First-principles data

Formula & Space group & experiment & Theory & Result \\
\hline
scheelite-type ReRbO4 & - & - & r²SCAN & calculated Eg (direct) 4.73 eV; calculated band-gap energy (incl. SOC) 4.70 eV \\
C5H12CuIN2S & P-1 & - & r2SCAN+rVV10 & calculated Eg (direct) 3.29 eV; calculated band-gap energy (incl. SOC) 3.13 eV \\
Th2Te3O11 & P2_1/c & - & HSE06 & calculated Eg (direct) 4.26 eV; calculated band-gap energy (incl. SOC) 4.23 eV; calculated lowest direct bandgap including spin-orbit interaction 4.26 eV \\
EuMgZnN2 & P3m1 & - & HSE06 & calculated Eg (direct) 0.52 eV \\
AuCs2Br4 & P4/mmm & - & HSE06 & calculated Eg (direct) 1.45 eV; calculated band-gap energy (incl. SOC) 1.39 eV \\
Pa2Sr2O5Se2 & I4/mmm & - & HSE06 & calculated Eg (direct) 3.24 eV; calculated band-gap energy (incl. SOC) 2.78 eV; calculated lowest direct bandgap including spin-orbit interaction 2.98 eV \\
Ni2FeV3(PO4)6 & P1 & - & HSE06 & calculated Eg (direct) 1.73 eV \\
NbS3 & P2_1/c & NbS3 (type II, P21/m): band gap 0.38 eV (Peierls gap 2Δ of the charge-density-wave state), band gap 0.38 eV (Peierls (CDW) gap 2Δ, below the Peierls transition, resistivity) & HSE06 & calculated Eg (direct) 1.40 eV; calculated band-gap energy (incl. SOC) 1.10 eV \\
C17H22O5S & P1 & - & HSE06 & calculated Eg (direct) 4.57 eV; calculated band-gap energy (incl. SOC) 4.57 eV \\
AgSbSBr2 & Cmcm & - & HSE06 & calculated Eg (direct) 1.13 eV; calculated band-gap energy (incl. SOC) 1.08 eV; calculated lowest direct bandgap including spin-orbit interaction 1.08 eV \\
IrPdLaO6 & P-31c & - & HSE06 & calculated Eg (direct) 1.58 eV \\
LaCa3Sb3 & P2_13 & - & HSE06 & calculated Eg (direct) 1.28 eV; calculated band-gap energy (incl. SOC) 1.01 eV; calculated lowest direct bandgap including spin-orbit interaction 1.06 eV \\
MgAgF3 & Pnma & - & HSE06 & calculated Eg (direct) 4.26 eV; calculated band-gap energy (incl. SOC) 4.11 eV; calculated lowest direct bandgap including spin-orbit interaction 4.11 eV \\
LiFr2F3 & C2/m & - & r²SCAN & calculated Eg (direct) 6.04 eV; calculated band-gap energy (incl. SOC) 5.83 eV; calculated lowest direct bandgap including spin-orbit interaction 5.88 eV \\
CaPbMo2O8 & P-3m1 & - & HSE06 & calculated Eg (direct) 4.73 eV; calculated band-gap energy (incl. SOC) 4.31 eV; calculated lowest direct bandgap including spin-orbit interaction 4.31 eV \\
CaPb3Br8 & R-3m & - & r2SCAN+rVV10 & calculated Eg (direct) 2.96 eV; calculated band-gap energy (incl. SOC) 2.41 eV \\
In2CuSeS3 & P1 & - & HSE06 & calculated Eg (direct) 0.57 eV \\
TlH2PO3Se & Cm & - & HSE06 & calculated Eg (direct) 3.90 eV; calculated band-gap energy (incl. SOC) 3.63 eV; calculated lowest direct bandgap including spin-orbit interaction 3.63 eV \\
YSbSe3 & P2_1/m & - & HSE06 & calculated Eg (direct) 1.75 eV; calculated band-gap energy (incl. SOC) 1.27 eV; calculated lowest direct bandgap including spin-orbit interaction 1.69 eV \\
Cm4Se7S & P1 & - & r²SCAN & calculated Eg (direct) 1.16 eV \\
Mo5Ag4O17 & P-1 & - & r²SCAN & calculated Eg (direct) 1.77 eV \\
AcHF10B2 & P2_1/m & - & HSE06 & calculated Eg (direct) 10.06 eV; calculated band-gap energy (incl. SOC) 10.02 eV; calculated lowest direct bandgap including spin-orbit interaction 10.02 eV \\
TiGaTl2Cl6 & P-1 & - & HSE06 & calculated Eg (direct) 2.60 eV; calculated band-gap energy (incl. SOC) 2.44 eV \\
CaUBr6 & C2/c & - & HSE06 & calculated Eg (direct) 3.07 eV \\